{"formula": "In-Ga-Zn oxide (amorphous, 4:2:3 metal atomic ratio)", "case": "O atom (bonded to 2 In, 1 Ga and 1 Zn at 1.87 to 2.38 Å), pristine, quenched model 2", "xc": "LAK on r2SCAN geometries", "remark": "such values missed their lab check; a learned potential made the glass", "quadrupole coupling C_Q of ¹⁷O [MHz]": -2.32}
{"formula": "the aqueous equilibrium C6H6N3⁺ ⇌ C6H5N3 + H⁺", "case": "ligand, in any protonation state: benzotriazole", "xc": "ωB97M-V/SMD//B3LYP-D4 with no outer waters and a literature proton hydration energy", "remark": "this method missed its lab check; the method's mean absolute error on like measurements is 3.0 log units", "pKa at 25 °C": -3.9, "standard Gibbs energy of reaction at 25 °C [kJ/mol]": -22.5}
{"formula": "the gas-phase ion-pair formation e⁻ + InH2Ph → InH2⁺ + Ph⁻ + e⁻", "xc": "B2GP-PLYP-D3(BJ)//ωB97X-D3(BJ)", "remark": "not checked against measurements", "thermochemical threshold energy at 0 K [eV]": 8.87}
{"formula": "Mo(110) with half a monolayer of O adsorbed at three-fold hollows in a (2×1) pattern", "case": "Al atom (bonded to 3 C, and to O of the surface) of intact adsorbed AlEt3, adsorbed at an areal density of 0.89/nm²", "xc": "PBEsol ΔSCF on r2SCAN+rVV10 geometries", "remark": "not checked against measurements; at best metastable, as a reacted form is lower", "core-level Al 2p3/2 binding-energy shift (relative to Al bonded to 3 C in gaseous AlEt3, after adding the adsorbate-free surface's work function) [eV]": -1.26}
{"formula": "Si(001)-2×1 with adsorbed H on all spectator sites", "case": "band of the antisymmetric Si-H stretch of SiH3 bonded to Ge (2 modes per cell) at the reacting site after the step SiH3Cl(g) → SiH3* + Cl* (at the two atoms of one dimer (bare Ge and bare Ge)), slab model with a cell area of 2.4 nm²", "xc": "PBEsol", "remark": "not checked against measurements; the product may have lower forms", "infrared intensity (per cell, field normal to the surface) [km/mol]": 7.7}
{"formula": "an O vacancy with added 2 F near the interface of amorphous Al2O3 on amorphous SiO2", "case": "0.6 Å into the amorphous Al2O3 from interface 1", "xc": "r²SCAN", "remark": "one site in one model; shallow levels aren't counted", "stable charge across the gap of amorphous Al2O3 [e]": 0.00}
{"formula": "gas-phase reaction Zr(OMe)4(NCMe) → Zr(OMe)4 + MeCN", "case": "NCMe: acetonitrile", "xc": "r2SCAN-D4//PBE0-D3(BJ)", "remark": "not checked against measurements", "bond dissociation enthalpy at 298 K [kJ/mol]": 29.0}
{"formula": "zb-AlN:Ga with Ga on 66.7% of cation sites", "case": "no applied stress, one SQS realization with cell contents Ga₃₂Al₁₆N₄₈", "xc": "LDA", "remark": "the same calculation in HSE06 missed its lab check", "calculated band gap (counting any defect levels) [eV]": 2.67}
{"formula": "HfF₄ (100) with one HfF₄ unit added", "case": "reaction Hf(py)* + 4 F* → HfF4(py)(g) (py = pyridine) at the added Hf atom (originally bonded to 6 F), in-plane supercell area: 1.52 nm2", "xc": "RPBE//r2SCAN+rVV10", "remark": "not checked against measurements", "desorption energy of the etch product [eV]": -0.39}
{"formula": "the reaction CHCHCCHCH* → CHCHC* + C2H2* on Ni-terminated δ-Ni2Si(100) (axes b < a < c)", "xc": "optB88-vdW//rev-vdW-DF2", "remark": "not checked against measurements", "reaction energy (each species adsorbed separately) [eV]": 0.47}
{"formula": "sapphire (Al₂O₃)", "case": "W in an interstitial position (Wᵢ)", "xc": "DD-RSH-CAM", "remark": "a lower state may be missing; this method missed its lab check", "highest stable charge [e]": 6, "lowest stable charge [e]": -2}
{"formula": "Ge–Si bond oxidation reaction between GeH₂(SiH₃)-SiH₃ (cluster representation of SiGe) and the aqueous H₂O₂/NH₃ system", "case": "stepwise oxidation mechanism, with 3 additional explicit waters, etchant as a preformed complex at 1 M", "xc": "PBE0-D3(BJ)/SMD//B3LYP-D4", "remark": "this method missed its lab check; the change with temperature is unreliable; the vibrations don't confirm a saddle; ωB97M-V's barriers for Ge and SiGe are far above those from measured etch rates", "log10 of the Eyring rate per bond in s⁻¹ (80 °C, 1 mol/L of preassociated etchant)": -1.1}
{"formula": "Sb in place of one Ta atom 0.8 Å below the Si-terminated TaSi2(10-12) surface", "case": "Sb relaxes off the site", "xc": "r2SCAN+rVV10 on rescaled rev-vdW-DF2 geometries", "remark": "the same calculation in rev-vdW-DF2 missed its lab check on pure metals; metastable, as the impurity lies lower away from the site", "substitution energy (Sb taken from gaseous SbH3 minus 3/2 H2, Ta returned to solid Ta) [eV]": 0.54}
{"formula": "α-quartz SiO₂", "case": "substitutional As impurity at the Si site next to a substitutional P impurity at the Si site (As_Si–P_Si), charge +1, spin 1/2, about C1 symmetry, nucleus: Si with 4 O at 1.60 to 1.64 Å, 3.19 Å from the atom with the most spin", "xc": "r2SCAN on HSE06 geometries", "remark": "this charge is never the stable one; the isotropic part lacks core polarization", "isotropic ²⁹Si hyperfine coupling a [MHz]": -25.8, "axial ²⁹Si hyperfine coupling b (A∥ = a + 2b) [MHz]": -1.86}
{"formula": "aqueous [Ga(HO2)(H2O)5]²⁺", "case": "octahedral, singlet, ligand bound by 1 O, protonated at O; ligand, in any protonation state: peroxide", "xc": "ωB97M-V/SMD//B3LYP-D4 with no outer waters", "intrinsic atomic orbital charge on Ga [e]": 1.38, "intrinsic atomic orbital charge on the HO2 ligand [e]": -0.55, "mean intrinsic atomic orbital charge per water ligand [e]": 0.23, "intrinsic atomic orbital charge on the most positive H [e]": 0.455}
{"formula": "As in place of one Si atom 0.3 Å below the Ni/Si-terminated NiSi(111) surface", "case": "axes b < a < c", "xc": "rev-vdW-DF2", "remark": "this method missed its lab check on pure metals", "substitution energy (As taken from gaseous AsH3 minus 3/2 H2, Si returned to solid Si) [eV]": -1.08, "segregation energy (from the like site 4.9 Å deep, negative if this site is favored) [eV]": -0.94}